Relaxed structures from a DFT study of Mo(C6H6)2 adsorbed on Si-terminated tetragonal MoSi2(112) precovered with 4.8 H per nm²

They can include metastable forms and reference structures, such as a clean host or a free molecule. Learned potentials proposed many of the starting structures, and made any amorphous part.

A slab (C12H20Mo33Si80), relaxed in rev-vdW-DF2 with the first 64 atoms held:
145
Lattice="12.8556 0 0 -0.0108 12.8556 0 0 0 27.5" pbc="T T F"
Si 0.033 0.033 6
Si 6.461 0.033 6
Si 3.244 3.247 6
Si 9.672 3.247 6
Si 0.028 6.461 6
Si 6.456 6.461 6
Si 3.239 9.675 6
Si 9.667 9.675 6
Si 4.03 0.817 6.673
Si 10.458 0.817 6.673
Si 0.814 4.031 6.673
Si 7.242 4.031 6.673
Si 4.025 7.245 6.673
Si 10.453 7.245 6.673
Si 0.808 10.459 6.673
Si 7.236 10.459 6.673
Mo 1.63 1.631 7.321
Mo 8.058 1.631 7.321
Mo 4.841 4.845 7.321
Mo 11.269 4.845 7.321
Mo 1.624 8.059 7.321
Mo 8.052 8.059 7.321
Mo 4.836 11.273 7.321
Mo 11.263 11.273 7.321
Si 5.657 2.445 7.968
Si 12.085 2.445 7.968
Si 2.44 5.659 7.968
Si 8.868 5.659 7.968
Si 5.652 8.873 7.968
Si 12.079 8.873 7.968
Si 2.435 12.087 7.968
Si 8.863 12.087 7.968
Si 0.015 0.015 8.641
Si 6.443 0.015 8.641
Si 3.226 3.229 8.641
Si 9.654 3.229 8.641
Si 0.01 6.443 8.641
Si 6.438 6.443 8.641
Si 3.221 9.657 8.641
Si 9.649 9.657 8.641
Mo 4.042 0.829 9.289
Mo 10.47 0.829 9.289
Mo 0.826 4.043 9.289
Mo 7.253 4.043 9.289
Mo 4.037 7.257 9.289
Mo 10.465 7.257 9.289
Mo 0.82 10.471 9.289
Mo 7.248 10.471 9.289
Si 1.642 1.643 9.937
Si 8.069 1.643 9.937
Si 4.853 4.857 9.937
Si 11.281 4.857 9.937
Si 1.636 8.071 9.937
Si 8.064 8.071 9.937
Si 4.847 11.285 9.937
Si 11.275 11.285 9.937
Si 5.639 2.427 10.609
Si 12.066 2.427 10.609
Si 2.422 5.641 10.609
Si 8.85 5.641 10.609
Si 5.633 8.855 10.609
Si 12.061 8.855 10.609
Si 2.417 12.069 10.609
Si 8.845 12.069 10.609
Mo 0.009 0.013 11.256
Mo 6.443 0.015 11.254
Mo 3.223 3.228 11.256
Mo 9.646 3.244 11.266
Mo 0.001 6.441 11.259
Mo 6.452 6.442 11.272
Mo 3.226 9.654 11.258
Mo 9.649 9.65 11.256
Si 7.234 10.455 11.829
Si 4.023 0.817 11.87
Si 10.457 0.809 11.867
Si 0.811 4.028 11.871
Si 7.243 4.026 11.87
Si 4.014 7.246 11.865
Si 10.458 7.24 11.879
Si 0.804 10.459 11.868
Si 4.834 4.843 12.747
Si 11.274 4.835 12.745
Si 8.051 8.054 12.726
Si 4.817 11.285 12.739
Si 1.625 1.631 12.755
Si 8.054 1.633 12.762
Si 1.625 8.059 12.76
Si 11.267 11.275 12.754
Mo 5.625 2.424 13.127
Mo 12.057 2.422 13.13
Mo 2.416 5.633 13.127
Mo 12.065 8.854 13.118
Mo 2.405 12.064 13.128
Mo 8.83 12.056 13.148
Mo 8.841 5.63 13.233
Mo 5.62 8.84 13.158
Si 0.029 6.466 13.85
Si 9.689 9.667 13.843
Si 0.031 0.044 13.852
Si 6.429 0.078 13.85
Si 9.665 3.231 13.851
Si 3.241 3.259 13.855
Si 6.422 6.457 13.856
Si 3.229 9.681 13.85
Si 7.179 10.453 14.26
Si 3.952 0.818 14.473
Si 10.374 0.828 14.477
Si 0.754 4.031 14.473
Si 7.105 4.028 14.487
Si 3.981 7.176 14.482
Si 10.405 7.281 14.492
Si 0.763 10.436 14.476
H 9.159 5.917 14.937
H 4.012 0.841 15.989
H 10.4 0.839 15.992
H 0.776 4.047 15.985
H 7.189 4.069 15.998
H 4.011 7.238 15.996
H 10.475 7.355 15.998
H 0.796 10.472 15.991
C 7.406 11.345 17.247
H 5.335 12.045 17.208
H 7.836 12.348 17.19
H 4.353 9.727 17.312
C 5.437 9.863 17.314
C 8.264 10.207 17.302
H 9.348 10.341 17.29
C 5.99 11.173 17.257
H 5.865 7.726 17.41
H 8.364 8.027 17.397
C 6.294 8.729 17.366
C 7.706 8.898 17.361
Mo 6.852 10.126 19.081
H 5.466 12.318 20.708
H 7.974 12.475 20.694
H 4.347 10.072 20.843
C 8.276 10.317 20.846
H 9.364 10.383 20.815
C 6.069 11.413 20.787
C 7.489 11.501 20.778
H 8.244 8.137 20.949
C 6.221 8.957 20.931
C 7.642 9.046 20.924
C 5.435 10.141 20.863
H 5.736 7.981 20.964

A slab (C12H20Mo33Si80), relaxed in rev-vdW-DF2 with the first 64 atoms held:
145
Lattice="12.8556 0 0 -0.0108 12.8556 0 0 0 27.5" pbc="T T F"
Si 0.033 0.033 6
Si 6.461 0.033 6
Si 3.244 3.247 6
Si 9.672 3.247 6
Si 0.028 6.461 6
Si 6.456 6.461 6
Si 3.239 9.675 6
Si 9.667 9.675 6
Si 4.03 0.817 6.673
Si 10.458 0.817 6.673
Si 0.814 4.031 6.673
Si 7.242 4.031 6.673
Si 4.025 7.245 6.673
Si 10.453 7.245 6.673
Si 0.808 10.459 6.673
Si 7.236 10.459 6.673
Mo 1.63 1.631 7.321
Mo 8.058 1.631 7.321
Mo 4.841 4.845 7.321
Mo 11.269 4.845 7.321
Mo 1.624 8.059 7.321
Mo 8.052 8.059 7.321
Mo 4.836 11.273 7.321
Mo 11.263 11.273 7.321
Si 5.657 2.445 7.968
Si 12.085 2.445 7.968
Si 2.44 5.659 7.968
Si 8.868 5.659 7.968
Si 5.652 8.873 7.968
Si 12.079 8.873 7.968
Si 2.435 12.087 7.968
Si 8.863 12.087 7.968
Si 0.015 0.015 8.641
Si 6.443 0.015 8.641
Si 3.226 3.229 8.641
Si 9.654 3.229 8.641
Si 0.01 6.443 8.641
Si 6.438 6.443 8.641
Si 3.221 9.657 8.641
Si 9.649 9.657 8.641
Mo 4.042 0.829 9.289
Mo 10.47 0.829 9.289
Mo 0.826 4.043 9.289
Mo 7.253 4.043 9.289
Mo 4.037 7.257 9.289
Mo 10.465 7.257 9.289
Mo 0.82 10.471 9.289
Mo 7.248 10.471 9.289
Si 1.642 1.643 9.937
Si 8.069 1.643 9.937
Si 4.853 4.857 9.937
Si 11.281 4.857 9.937
Si 1.636 8.071 9.937
Si 8.064 8.071 9.937
Si 4.847 11.285 9.937
Si 11.275 11.285 9.937
Si 5.639 2.427 10.609
Si 12.066 2.427 10.609
Si 2.422 5.641 10.609
Si 8.85 5.641 10.609
Si 5.633 8.855 10.609
Si 12.061 8.855 10.609
Si 2.417 12.069 10.609
Si 8.845 12.069 10.609
Mo 0.012 0.007 11.257
Mo 6.441 0.007 11.256
Mo 3.223 3.232 11.257
Mo 9.653 3.226 11.254
Mo 6.435 6.444 11.254
Mo 0.008 6.459 11.269
Mo 9.662 9.649 11.267
Mo 3.216 9.656 11.255
Si 4.031 0.812 11.868
Si 10.455 0.816 11.869
Si 0.814 4.022 11.867
Si 7.238 4.027 11.869
Si 4.022 7.242 11.863
Si 10.445 7.248 11.87
Si 0.81 10.457 11.876
Si 7.225 10.456 11.87
Si 1.632 1.631 12.744
Si 8.056 1.629 12.747
Si 4.845 4.829 12.733
Si 11.265 4.839 12.737
Si 1.618 8.055 12.722
Si 11.251 11.281 12.737
Si 8.054 8.058 12.773
Si 4.838 11.273 12.771
Mo 5.635 2.415 13.126
Mo 12.059 2.421 13.129
Mo 8.848 5.625 13.125
Mo 2.413 12.074 13.117
Mo 8.839 12.062 13.131
Mo 2.408 5.628 13.153
Mo 5.621 8.84 13.157
Mo 12.049 8.847 13.23
Si 0.025 0.06 13.842
Si 3.251 3.236 13.846
Si 9.689 3.244 13.849
Si 0.024 6.425 13.847
Si 6.491 6.425 13.836
Si 3.205 9.701 13.833
Si 6.474 0.03 13.852
Si 9.655 9.671 13.856
Si 3.988 7.219 14.355
Si 4.009 0.772 14.475
Si 10.418 0.784 14.477
Si 7.277 3.921 14.464
Si 0.764 3.976 14.487
Si 10.457 7.102 14.486
Si 7.262 10.367 14.479
Si 0.71 10.543 14.479
H 12.379 9.108 14.934
H 4.727 4.898 15.777
H 1.683 7.963 15.759
H 4.039 0.809 15.99
H 10.458 0.806 15.989
H 0.824 4.041 16.002
H 7.301 3.982 15.977
H 10.511 7.175 15.998
H 7.262 10.398 15.994
H 0.796 10.6 15.982
H 6.313 6.625 16.672
H 3.395 9.554 16.672
C 4.732 5.132 16.843
C 1.902 7.971 16.828
H 3.106 3.753 17.286
H 0.518 6.345 17.258
C 2.869 8.873 17.346
C 5.631 6.106 17.351
C 3.813 4.477 17.696
C 1.238 7.053 17.674
Mo 3.495 6.738 18.014
C 5.639 6.414 18.734
C 3.163 8.881 18.732
C 3.821 4.776 19.086
C 1.523 7.061 19.067
H 6.326 7.162 19.129
H 3.907 9.57 19.134
C 4.74 5.734 19.603
C 2.476 7.981 19.594
H 1.026 6.353 19.732
H 3.113 4.285 19.755
H 4.725 5.979 20.666
H 2.711 7.966 20.66

A slab (C12H20Mo33Si80), relaxed in rev-vdW-DF2 with the first 64 atoms held:
145
Lattice="12.8556 0 0 -0.0108 12.8556 0 0 0 27.5" pbc="T T F"
Si 0.033 0.033 6
Si 6.461 0.033 6
Si 3.244 3.247 6
Si 9.672 3.247 6
Si 0.028 6.461 6
Si 6.456 6.461 6
Si 3.239 9.675 6
Si 9.667 9.675 6
Si 4.03 0.817 6.673
Si 10.458 0.817 6.673
Si 0.814 4.031 6.673
Si 7.242 4.031 6.673
Si 4.025 7.245 6.673
Si 10.453 7.245 6.673
Si 0.808 10.459 6.673
Si 7.236 10.459 6.673
Mo 1.63 1.631 7.321
Mo 8.058 1.631 7.321
Mo 4.841 4.845 7.321
Mo 11.269 4.845 7.321
Mo 1.624 8.059 7.321
Mo 8.052 8.059 7.321
Mo 4.836 11.273 7.321
Mo 11.263 11.273 7.321
Si 5.657 2.445 7.968
Si 12.085 2.445 7.968
Si 2.44 5.659 7.968
Si 8.868 5.659 7.968
Si 5.652 8.873 7.968
Si 12.079 8.873 7.968
Si 2.435 12.087 7.968
Si 8.863 12.087 7.968
Si 0.015 0.015 8.641
Si 6.443 0.015 8.641
Si 3.226 3.229 8.641
Si 9.654 3.229 8.641
Si 0.01 6.443 8.641
Si 6.438 6.443 8.641
Si 3.221 9.657 8.641
Si 9.649 9.657 8.641
Mo 4.042 0.829 9.289
Mo 10.47 0.829 9.289
Mo 0.826 4.043 9.289
Mo 7.253 4.043 9.289
Mo 4.037 7.257 9.289
Mo 10.465 7.257 9.289
Mo 0.82 10.471 9.289
Mo 7.248 10.471 9.289
Si 1.642 1.643 9.937
Si 8.069 1.643 9.937
Si 4.853 4.857 9.937
Si 11.281 4.857 9.937
Si 1.636 8.071 9.937
Si 8.064 8.071 9.937
Si 4.847 11.285 9.937
Si 11.275 11.285 9.937
Si 5.639 2.427 10.609
Si 12.066 2.427 10.609
Si 2.422 5.641 10.609
Si 8.85 5.641 10.609
Si 5.633 8.855 10.609
Si 12.061 8.855 10.609
Si 2.417 12.069 10.609
Si 8.845 12.069 10.609
Mo 0.011 0.006 11.261
Mo 6.444 0.013 11.254
Mo 3.223 3.226 11.256
Mo 9.651 3.223 11.256
Mo 6.433 6.449 11.26
Mo 0.003 6.459 11.266
Mo 3.219 9.655 11.261
Mo 9.669 9.653 11.258
Si 7.224 10.459 11.829
Si 4.028 0.818 11.87
Si 10.455 0.815 11.867
Si 0.814 4.023 11.87
Si 7.237 4.024 11.869
Si 4.022 7.24 11.866
Si 10.45 7.245 11.868
Si 0.806 10.458 11.877
Si 1.628 1.628 12.75
Si 11.265 4.836 12.743
Si 1.632 8.048 12.736
Si 8.063 8.043 12.75
Si 4.822 11.28 12.739
Si 11.255 11.279 12.75
Si 8.057 1.635 12.759
Si 4.84 4.844 12.758
Mo 5.63 2.424 13.127
Mo 12.059 2.422 13.129
Mo 2.413 5.635 13.131
Mo 8.841 5.625 13.128
Mo 2.413 12.069 13.121
Mo 5.616 8.84 13.154
Mo 12.059 8.842 13.231
Mo 8.832 12.053 13.151
Si 6.451 0.059 13.847
Si 3.253 3.244 13.85
Si 0.045 6.421 13.849
Si 9.679 9.633 13.845
Si 3.232 9.668 13.85
Si 0.034 0.04 13.852
Si 9.677 3.252 13.856
Si 6.461 6.453 13.854
Si 7.253 10.357 14.262
Si 4.016 0.761 14.477
Si 10.436 0.79 14.463
Si 0.798 3.962 14.485
Si 7.204 3.992 14.476
Si 10.483 7.07 14.477
Si 3.98 7.202 14.481
Si 0.81 10.449 14.494
H 12.407 9.1 14.934
H 4.064 0.781 15.993
H 10.446 0.807 15.979
H 0.831 4.022 15.997
H 7.249 4.025 15.99
H 10.533 7.151 15.99
H 4.022 7.256 15.996
H 0.865 10.531 15.998
H 8.253 7.903 17.086
H 5.995 9.013 17.141
C 8.18 8.986 17.208
C 6.901 9.615 17.234
H 10.339 9.293 17.287
C 9.36 9.775 17.313
C 6.804 11.031 17.395
H 5.822 11.51 17.415
C 9.262 11.187 17.456
C 7.987 11.815 17.499
H 10.168 11.79 17.54
H 7.928 0.044 17.604
Mo 8.035 10.21 19.118
H 8.313 7.531 20.571
H 5.985 8.483 20.596
C 8.163 8.601 20.722
C 6.845 9.14 20.732
H 10.296 9.05 20.831
C 9.286 9.461 20.869
C 6.653 10.54 20.897
H 5.645 10.957 20.883
C 9.094 10.862 21.024
C 7.776 11.4 21.043
H 9.956 11.525 21.113
H 7.629 12.477 21.139

A slab (C12H20Mo33Si80), relaxed in rev-vdW-DF2 with the first 64 atoms held:
145
Lattice="12.8556 0 0 -0.0108 12.8556 0 0 0 27.5" pbc="T T F"
Si 0.033 0.033 6
Si 6.461 0.033 6
Si 3.244 3.247 6
Si 9.672 3.247 6
Si 0.028 6.461 6
Si 6.456 6.461 6
Si 3.239 9.675 6
Si 9.667 9.675 6
Si 4.03 0.817 6.673
Si 10.458 0.817 6.673
Si 0.814 4.031 6.673
Si 7.242 4.031 6.673
Si 4.025 7.245 6.673
Si 10.453 7.245 6.673
Si 0.808 10.459 6.673
Si 7.236 10.459 6.673
Mo 1.63 1.631 7.321
Mo 8.058 1.631 7.321
Mo 4.841 4.845 7.321
Mo 11.269 4.845 7.321
Mo 1.624 8.059 7.321
Mo 8.052 8.059 7.321
Mo 4.836 11.273 7.321
Mo 11.263 11.273 7.321
Si 5.657 2.445 7.968
Si 12.085 2.445 7.968
Si 2.44 5.659 7.968
Si 8.868 5.659 7.968
Si 5.652 8.873 7.968
Si 12.079 8.873 7.968
Si 2.435 12.087 7.968
Si 8.863 12.087 7.968
Si 0.015 0.015 8.641
Si 6.443 0.015 8.641
Si 3.226 3.229 8.641
Si 9.654 3.229 8.641
Si 0.01 6.443 8.641
Si 6.438 6.443 8.641
Si 3.221 9.657 8.641
Si 9.649 9.657 8.641
Mo 4.042 0.829 9.289
Mo 10.47 0.829 9.289
Mo 0.826 4.043 9.289
Mo 7.253 4.043 9.289
Mo 4.037 7.257 9.289
Mo 10.465 7.257 9.289
Mo 0.82 10.471 9.289
Mo 7.248 10.471 9.289
Si 1.642 1.643 9.937
Si 8.069 1.643 9.937
Si 4.853 4.857 9.937
Si 11.281 4.857 9.937
Si 1.636 8.071 9.937
Si 8.064 8.071 9.937
Si 4.847 11.285 9.937
Si 11.275 11.285 9.937
Si 5.639 2.427 10.609
Si 12.066 2.427 10.609
Si 2.422 5.641 10.609
Si 8.85 5.641 10.609
Si 5.633 8.855 10.609
Si 12.061 8.855 10.609
Si 2.417 12.069 10.609
Si 8.845 12.069 10.609
Mo 0.014 0.015 11.251
Mo 6.439 0.03 11.269
Mo 3.243 3.221 11.264
Mo 9.648 3.227 11.257
Mo 0.008 6.439 11.254
Mo 6.437 6.433 11.258
Mo 3.218 9.654 11.256
Mo 9.645 9.658 11.253
Si 4.024 0.819 11.87
Si 10.456 0.817 11.886
Si 0.805 4.029 11.867
Si 7.237 4.034 11.881
Si 4.022 7.242 11.868
Si 10.453 7.239 11.869
Si 0.805 10.452 11.871
Si 7.238 10.452 11.867
Si 8.057 1.621 12.723
Si 4.834 4.851 12.746
Si 11.264 11.259 12.733
Si 1.633 1.629 12.761
Si 11.271 4.847 12.752
Si 1.624 8.057 12.755
Si 8.047 8.053 12.753
Si 4.833 11.265 12.751
Mo 12.062 2.417 13.144
Mo 2.42 5.635 13.122
Mo 8.85 5.64 13.121
Mo 5.623 8.846 13.121
Mo 12.053 8.846 13.129
Mo 2.411 12.056 13.128
Mo 5.627 2.418 13.231
Mo 8.831 12.056 13.153
Si 3.23 3.246 13.847
Si 9.676 3.246 13.837
Si 0.039 6.465 13.847
Si 9.662 9.66 13.832
Si 0.053 12.853 13.832
Si 6.459 -0.001 13.851
Si 6.465 6.457 13.85
Si 3.249 9.669 13.854
Si 10.493 0.739 14.429
Si 4.028 0.684 14.486
Si 7.316 3.94 14.496
Si 0.833 3.982 14.468
Si 4.034 7.178 14.468
Si 10.425 7.204 14.477
Si 0.799 10.392 14.48
Si 7.164 10.401 14.47
H 5.913 2.748 14.934
H 4.063 0.768 15.998
H 0.206 1.458 16.041
H 7.383 4.015 16.001
H 0.89 4.064 15.976
H 4.043 7.199 15.98
H 10.465 7.238 15.992
H 7.209 10.438 15.982
H 0.819 10.456 15.997
H 10.163 11.157 15.992
H 11.238 3.137 16.216
H 8.312 12.816 16.182
C 12.605 1.648 17.017
C 9.909 11.566 16.973
C 11.563 2.608 17.116
C 8.853 12.512 17.082
Mo 10.779 0.606 18.004
H 11.46 10.453 18.021
H 0.984 0.189 18.065
C 10.643 11.17 18.113
C 0.19 0.933 18.154
C 8.536 0.227 18.333
H 7.735 0.964 18.412
C 10.943 2.869 18.36
H 10.136 3.599 18.436
C 12.44 1.206 19.412
C 10.306 11.727 19.378
C 11.395 2.169 19.514
C 9.254 12.682 19.487
H 12.75 0.651 20.299
H 10.878 11.45 20.265
H 9.037 0.27 20.457
H 10.915 2.344 20.479

A slab (C12H20Mo33Si80, net moment 0.4 μB), relaxed in rev-vdW-DF2 with the first 64 atoms held:
145
Lattice="12.8556 0 0 -0.0108 12.8556 0 0 0 27.5" pbc="T T F"
Si 0.033 0.033 6
Si 6.461 0.033 6
Si 3.244 3.247 6
Si 9.672 3.247 6
Si 0.028 6.461 6
Si 6.456 6.461 6
Si 3.239 9.675 6
Si 9.667 9.675 6
Si 4.03 0.817 6.673
Si 10.458 0.817 6.673
Si 0.814 4.031 6.673
Si 7.242 4.031 6.673
Si 4.025 7.245 6.673
Si 10.453 7.245 6.673
Si 0.808 10.459 6.673
Si 7.236 10.459 6.673
Mo 1.63 1.631 7.321
Mo 8.058 1.631 7.321
Mo 4.841 4.845 7.321
Mo 11.269 4.845 7.321
Mo 1.624 8.059 7.321
Mo 8.052 8.059 7.321
Mo 4.836 11.273 7.321
Mo 11.263 11.273 7.321
Si 5.657 2.445 7.968
Si 12.085 2.445 7.968
Si 2.44 5.659 7.968
Si 8.868 5.659 7.968
Si 5.652 8.873 7.968
Si 12.079 8.873 7.968
Si 2.435 12.087 7.968
Si 8.863 12.087 7.968
Si 0.015 0.015 8.641
Si 6.443 0.015 8.641
Si 3.226 3.229 8.641
Si 9.654 3.229 8.641
Si 0.01 6.443 8.641
Si 6.438 6.443 8.641
Si 3.221 9.657 8.641
Si 9.649 9.657 8.641
Mo 4.042 0.829 9.289
Mo 10.47 0.829 9.289
Mo 0.826 4.043 9.289
Mo 7.253 4.043 9.289
Mo 4.037 7.257 9.289
Mo 10.465 7.257 9.289
Mo 0.82 10.471 9.289
Mo 7.248 10.471 9.289
Si 1.642 1.643 9.937
Si 8.069 1.643 9.937
Si 4.853 4.857 9.937
Si 11.281 4.857 9.937
Si 1.636 8.071 9.937
Si 8.064 8.071 9.937
Si 4.847 11.285 9.937
Si 11.275 11.285 9.937
Si 5.639 2.427 10.609
Si 12.066 2.427 10.609
Si 2.422 5.641 10.609
Si 8.85 5.641 10.609
Si 5.633 8.855 10.609
Si 12.061 8.855 10.609
Si 2.417 12.069 10.609
Si 8.845 12.069 10.609
Mo 0.014 0.017 11.251
Mo 6.443 0.03 11.271
Mo 3.241 3.221 11.266
Mo 9.649 3.227 11.258
Mo 0.008 6.436 11.256
Mo 6.436 6.435 11.258
Mo 3.22 9.654 11.256
Mo 9.646 9.663 11.257
Si 10.452 0.817 11.843
Si 4.024 0.82 11.87
Si 0.804 4.029 11.868
Si 7.236 4.036 11.88
Si 4.023 7.242 11.871
Si 10.454 7.238 11.869
Si 0.808 10.451 11.869
Si 7.237 10.45 11.867
Si 8.053 1.628 12.722
Si 4.833 4.851 12.747
Si 11.27 11.25 12.727
Si 4.834 11.266 12.744
Si 1.633 1.629 12.768
Si 11.271 4.849 12.76
Si 1.626 8.053 12.754
Si 8.049 8.056 12.754
Mo 2.418 5.633 13.127
Mo 8.848 5.643 13.118
Mo 5.626 8.849 13.128
Mo 12.057 8.844 13.13
Mo 2.414 12.054 13.125
Mo 5.626 2.417 13.23
Mo 12.054 2.409 13.158
Mo 8.831 12.055 13.167
Si 9.667 3.263 13.843
Si 9.664 9.656 13.841
Si 0.066 12.837 13.831
Si 3.233 3.242 13.851
Si 0.04 6.461 13.852
Si 6.467 6.46 13.852
Si 3.258 9.668 13.854
Si 6.446 12.853 13.855
Si 10.484 0.73 14.285
Si 4.044 0.662 14.486
Si 7.306 3.947 14.495
Si 0.837 3.953 14.475
Si 4.039 7.169 14.471
Si 10.421 7.207 14.477
Si 0.84 10.359 14.469
Si 7.172 10.407 14.491
H 5.916 2.735 14.934
H 4.07 0.754 15.997
H 0.849 3.992 15.988
H 7.375 4.023 15.998
H 4.049 7.197 15.983
H 10.463 7.242 15.992
H 0.869 10.442 15.983
H 7.243 10.464 16.003
H 10.976 10.895 16.023
H 0.638 0.85 16.258
H 9.067 12.393 16.633
H 11.57 2.388 16.701
C 10.729 11.06 17.076
C 0.296 1.009 17.285
C 9.649 11.914 17.423
C 12.059 1.881 17.536
H 12.339 9.794 17.816
C 11.501 10.435 18.091
H 1.747 12.498 18.144
C 0.936 0.33 18.353
Mo 11.551 12.693 18.47
C 9.349 12.163 18.788
C 11.605 2.083 18.867
H 10.755 2.739 19.061
H 8.535 12.84 19.053
C 11.198 10.677 19.459
C 0.487 0.535 19.688
C 10.124 11.544 19.809
C 12.251 1.414 19.945
H 11.804 10.218 20.242
H 0.963 0.003 20.513
H 9.907 11.747 20.859
H 11.894 1.553 20.966

A slab (C12H20Mo33Si80), relaxed in rev-vdW-DF2 with the first 64 atoms held:
145
Lattice="12.8556 0 0 -0.0108 12.8556 0 0 0 27.5" pbc="T T F"
Si 0.033 0.033 6
Si 6.461 0.033 6
Si 3.244 3.247 6
Si 9.672 3.247 6
Si 0.028 6.461 6
Si 6.456 6.461 6
Si 3.239 9.675 6
Si 9.667 9.675 6
Si 4.03 0.817 6.673
Si 10.458 0.817 6.673
Si 0.814 4.031 6.673
Si 7.242 4.031 6.673
Si 4.025 7.245 6.673
Si 10.453 7.245 6.673
Si 0.808 10.459 6.673
Si 7.236 10.459 6.673
Mo 1.63 1.631 7.321
Mo 8.058 1.631 7.321
Mo 4.841 4.845 7.321
Mo 11.269 4.845 7.321
Mo 1.624 8.059 7.321
Mo 8.052 8.059 7.321
Mo 4.836 11.273 7.321
Mo 11.263 11.273 7.321
Si 5.657 2.445 7.968
Si 12.085 2.445 7.968
Si 2.44 5.659 7.968
Si 8.868 5.659 7.968
Si 5.652 8.873 7.968
Si 12.079 8.873 7.968
Si 2.435 12.087 7.968
Si 8.863 12.087 7.968
Si 0.015 0.015 8.641
Si 6.443 0.015 8.641
Si 3.226 3.229 8.641
Si 9.654 3.229 8.641
Si 0.01 6.443 8.641
Si 6.438 6.443 8.641
Si 3.221 9.657 8.641
Si 9.649 9.657 8.641
Mo 4.042 0.829 9.289
Mo 10.47 0.829 9.289
Mo 0.826 4.043 9.289
Mo 7.253 4.043 9.289
Mo 4.037 7.257 9.289
Mo 10.465 7.257 9.289
Mo 0.82 10.471 9.289
Mo 7.248 10.471 9.289
Si 1.642 1.643 9.937
Si 8.069 1.643 9.937
Si 4.853 4.857 9.937
Si 11.281 4.857 9.937
Si 1.636 8.071 9.937
Si 8.064 8.071 9.937
Si 4.847 11.285 9.937
Si 11.275 11.285 9.937
Si 5.639 2.427 10.609
Si 12.066 2.427 10.609
Si 2.422 5.641 10.609
Si 8.85 5.641 10.609
Si 5.633 8.855 10.609
Si 12.061 8.855 10.609
Si 2.417 12.069 10.609
Si 8.845 12.069 10.609
Mo 0.013 0.019 11.251
Mo 6.46 0.008 11.271
Mo 3.219 3.225 11.255
Mo 9.653 3.244 11.265
Mo 0 6.44 11.259
Mo 6.456 6.436 11.262
Mo 3.222 9.657 11.256
Mo 9.652 9.659 11.271
Si 10.449 0.814 11.847
Si 4.025 0.8 11.863
Si 0.816 4.023 11.861
Si 7.236 4.036 11.861
Si 4.019 7.239 11.869
Si 10.456 7.249 11.876
Si 0.812 10.459 11.884
Si 7.218 10.469 11.9
Si 1.631 1.63 12.735
Si 8.054 1.65 12.719
Si 11.275 4.824 12.736
Si 4.837 4.85 12.745
Si 1.634 8.049 12.708
Si 8.053 8.032 12.682
Si 11.276 11.268 12.699
Si 4.844 11.254 12.803
Mo 5.625 2.443 13.109
Mo 2.412 5.63 13.128
Mo 5.634 8.82 13.124
Mo 12.063 8.838 13.148
Mo 2.409 12.064 13.138
Mo 12.057 2.414 13.166
Mo 8.833 5.633 13.22
Mo 8.826 12.054 13.201
Si 6.3 0.133 13.816
Si 3.254 3.268 13.845
Si 0.067 6.429 13.829
Si 6.443 6.436 13.847
Si 3.289 9.627 13.845
Si 0.061 12.849 13.843
Si 9.662 3.218 13.858
Si 9.757 9.648 13.855
Si 10.536 0.677 14.298
Si 0.895 10.321 14.432
Si 3.897 0.892 14.476
Si 7.255 3.884 14.473
Si 0.81 3.977 14.473
Si 10.6 7.016 14.481
Si 4.063 7.101 14.488
Si 7.491 9.912 14.496
H 7.619 12.38 14.622
H 9.088 5.987 14.919
H 0.828 7.888 15.909
H 4.008 0.946 15.982
H 7.293 3.936 15.983
H 0.808 4.012 15.988
H 10.649 7.104 15.983
H 4.116 7.173 16.003
H 7.478 10.104 16.002
H 3.419 11.249 16.039
H 11.68 9.341 16.232
H 1.449 12.754 16.236
C 0.566 8.229 16.915
C 2.955 11.394 17.019
C 12.276 9.051 17.101
C 1.825 12.247 17.13
H 2.269 7.252 17.857
C 1.383 7.87 18.011
Mo 1.252 10.165 18.003
H 4.334 10.062 18.056
C 3.47 10.723 18.151
C 11.934 9.524 18.388
C 1.184 12.434 18.377
H 0.32 0.225 18.459
H 11.061 10.163 18.528
C 1.036 8.332 19.31
C 2.844 10.925 19.413
C 12.746 9.158 19.498
C 1.705 11.774 19.524
H 1.669 8.083 20.163
H 3.212 10.397 20.295
H 12.508 9.531 20.496
H 1.213 11.892 20.491
